DFT results

Q: What does RPBE ΔSCF on r2SCAN+rVV10 geometries give for a C atom (bonded to 2 H, N and C; one of 2 alike) of intact adsorbed HNEt2 on adsorbate-free Ru (0001) facet (coverage 0.99 per nm²) (remark: its lab check passed, but had no case like this)?
A: The C 1s BE (vs. EF, one-point calibration to experiment) is 285.57 eV.

Task: estimate the r2SCAN ΔSCF on r2SCAN+rVV10 geometries result for a C atom (in CH3; bonded to 3 H, and to Al of the surface) of the adsorbed product of the step OMe* → O* + CH3* (earlier: OMe is adsorbed alone) on adsorbate-free Al (111) facet (coverage 0.91 per nm²) (remark: its lab check passed, but had no case like this; the product may have lower forms).
Answer: C 1s BE (vs. EF, one-point calibration to experiment) 283.32 eV

Task: estimate the r2SCAN ΔSCF on r2SCAN+rVV10 geometries result for a C atom (bonded to 2 O and C, and to Si of the surface) of intact adsorbed acetic acid on bare Si(111), with adatoms and rest atoms (2×2) (coverage 0.65 per nm²) (remark: the real surface's full reconstruction is left out; at best metastable, as a reacted form is lower; a bond of the surface opens).
Answer: C 1s binding energy (referenced to the vacuum level of the adsorbate-free surface, calibrated to one measured line) 291.95 eV

Task: estimate the r2SCAN ΔSCF on r2SCAN+rVV10 geometries result for a C atom (in C2H3O2; bonded to 3 H and C) of the adsorbed product of the step OH* + AcOH → OAc* + H2O on β-phase Ga2O3 (010) facet with a hydroxyl layer of 5.8 terminally bound and 5.8 bridge-bonded OH per nm² (coverage 0.73 per nm²) (remark: its lab check passed, but had no case like this; the product may have lower forms).
Answer: C 1s binding energy (referenced to the vacuum level of the adsorbate-free surface, calibrated to one measured line) 290.70 eV

Q: What does PBEsol ΔSCF on r2SCAN+rVV10 geometries give for a C atom (in C4H10O3P; bonded to 2 H, C and P) of reacted BuPO3H2 (split into C4H10O3P (on Hf) and H (on O)) on a-HfO2 (6.7 OH/nm²) (coverage 0.42 per nm²) (remark: its lab check passed, but had no case like this; one small patch, and a learned potential made the glass; other products may be lower)?
A: The C 1s binding energy (referenced to the vacuum level of the adsorbate-free surface, calibrated to one measured line) is 289.49 eV.

Task: estimate the r2SCAN ΔSCF on r2SCAN+rVV10 geometries result for a C atom (bonded to H and 2 C; C-C 1.41 to 1.42 Å) of intact adsorbed Pt(MeCp)Me3 on a-InGaZnO4 (6.9 OH/nm²) (coverage 0.86 per nm²) (remark: its lab check passed, but had no case like this; one small patch, and a learned potential made the glass; the surface is metastable, as it has a lower form; partly dissociated, with a bond stretched by over 18%; a bond of the surface opens).
Answer: C 1s binding energy (referenced to the vacuum level of the adsorbate-free surface, calibrated to one measured line) 288.88 eV

Task: estimate the r2SCAN ΔSCF on r2SCAN+rVV10 geometries result for a C atom (bonded to 2 H and 2 C) of intact adsorbed (3-aminopropyl)triethoxysilane on adsorbate-free Cu (111) facet (coverage 0.67 per nm²) (remark: its lab check passed, but had no case like this).
Answer: C 1s BE (vs. EF, one-point calibration to experiment) 284.93 eV

Q: What does RPBE ΔSCF on r2SCAN+rVV10 geometries give for a C atom (in C8H21N2Si; bonded to 2 H, N and C; one of 4 alike) of reacted SiH2(NEt2)2 (split into C8H21N2Si (on O) and H (on Mo)) on Mo(110), with half a layer of O in threefold hollows (2×1) (coverage 0.55 per nm²) (remark: its lab check passed, but had no case like this; other products may be lower)?
A: The C 1s BE (vs. EF, one-point calibration to experiment) is 285.65 eV.